Task: estimate the r2SCAN result for ordered Sr₁.₅Ca₀.₅ZnN₂ [Amm2] (remark: doubtful: it includes the strain energy of another functional's geometry).
Answer: energy of mixing ΔE_mix (reference states: Ca₂ZnN₂ and Sr₂ZnN₂, both in space group I4/mmm) 20.20 meV/atom